1. Cd2Zn3HgS5Te (space group No. 1): DFT-LDA effective mass of electrons 0.10 m₀
2. Ba3Zn2NiO6 (space group No. 5): HSE06 hybrid DFT theoretical density 5.757 g cm⁻³, mean NN distance 2.107 Å, a-axis lattice constant 10.26 Å, unit-cell parameter b 5.814 Å, c lattice constant 6.747 Å, angle between the a and c axes of the conventional cell 90.90 °
3. Zr6RhSn (space group No. 200), gold substituting for rhodium, substituted fraction x = 1/4: DFT-LDA DOS near EF (about ±0.4 eV) 1.083 states/eV per atom
4. PtPd2Te6 (space group R-3): DFT-LDA calculated energy gap 0.0 eV
5. Ca2Rh4NiB4 (space group Fmmm), Cu substituting for Rh (site 1 of 2), 1 in 12: SOGGA DOS near EF (about ±0.4 eV) 0.227 states/eV per atom
6. Ta2Nb (space group P-3m1), (10-10) surface, 4.0 Å film: WC work function φ 4.2 eV
7. Y3Fe4Si4 (space group I-42m), Sc substituting for Y, 1 in 9: r2SCAN meta-GGA a-axis lattice constant 7.088 Å, c lattice constant 6.989 Å, average bond length at the dopant site (8 nearest neighbors) 2.835 Å, change in cell volume per atom -0.921 %
8. silver lanthanum molybdate (space group No. 82): DD-r2SCANH calculated largest energy gap near the Fermi level 5.099 eV, calculated electronic gap between occupied and empty levels 5.099 eV
9. BaAg2Al(10-10) surface (space group No. 194), slab thickness = 11.9 Å: HSE06 hybrid DFT calculated energy gap 0.0 eV
10. Mg6RhIn2 (space group No. 157), neutral rhodium-on-indium antisite defect, 54 atoms per supercell: HSE06 hybrid DFT DOS near EF (about ±0.4 eV) 0.324 states/eV per atom
11. Be2Cd2Sn3PbAs8 (space group C2): DFT (PBEsol) average volume per atom 25 A^3/atom
12. CsCl-type ScAu(110) surface, slab thickness = 19.0 Å: r2SCAN+SOC DOS near EF (about ±0.2 eV) 0.740 states/eV per atom
13. ordered PbS0.25Se0.75 (space group No. 25), indium substituting for lead (site 3 of 3), 6.25% In doping: HSE06 hybrid DFT calculated electronic gap between occupied and empty levels 0.000 eV
14. NaScIn2Cl6 (space group R3), neutral In vacancy (site 1 of 2), 30-atom cell: GW (G₀W₀@r2SCAN) calculated largest energy gap near the Fermi level 2.488 eV, calculated electronic gap between occupied and empty levels 1.858 eV
15. ordered In0.75Ga0.25As (space group No. 38), aluminum substituting for gallium, substituted fraction x = 1/4: DFT (PBEsol) calculated electronic gap between occupied and empty levels 0.000 eV
16. Fe3Ni (space group Immm), (010) surface, 9.8 Å film: r2SCAN meta-GGA DOS near EF (about ±0.2 eV) 0.726 states/eV per atom, spin polarisation near the Fermi level -63.47 %, maximum site-projected spin moment 2.956 μ_B